Calculated properties

1. amorphous Si₃N₄ with 4.3×10¹⁴ cm⁻² NH₂ and 4.3×10¹⁴ cm⁻² NH, Mo(CO)6 adsorbed on a full inhibitor layer of CF3COOH (bound by CF3COOH + NH2* → C2O2F3* + NH3; 3.4 per nm²), in-plane cell area 1.16 nm², pressure of the gas 10 Pa: transition-state theory on ωB97M-V//r²SCAN+rVV10 (remark: not checked against measurements; one patch of a glass that a learned potential made; the slab has a lower form; with estimated vibrations) log₁₀ of the equilibrium fractional surface coverage of the undissociated molecule at 250 °C, reactions excluded -6.7
2. monoclinic HfO2 [P21/c], Pb on Hf's site, net spin 1 μB at charge +1 and 0 μB at charge 0: DD-r²SCAN + one-dimensional multiphonon theory with HSE06 coupling (remark: the host also self-traps holes; from an extrapolated curve; near or past the s-wave limit, so it only shows fast capture; such values missed their lab check badly, and real capture can be far faster) hole-capture cross section of the 0 charge state at room temperature, direct multiphonon process 2.4e-14 cm²
3. bare Mo(110), reaction [S]* + MoO2Cl2 → Cl* + [S]MoO2Cl* at a full inhibitor layer of hexanethiol (bound by HexSH → C6H13* + S* + ½ H2; 2.6 per nm²), 1.54 nm² cell, gas at 10 Pa: transition-state theory on rev-vdW-DF2//r²SCAN+rVV10 (remark: not checked against measurements; from a constrained structure, not a true saddle; with estimated vibrations) lg(k/s⁻¹) for the reaction starting from the adsorbed state, 400 °C 9.9
4. Nb [Im-3m, no. 229], suspended 0.79 nm diameter [100]-oriented nanowire, 9 atoms per unit cell: PBEsol on rescaled r²SCAN geometries (remark: functionals differ widely on its moments) Fermi-level DOS per atom 2.47 states/(eV atom)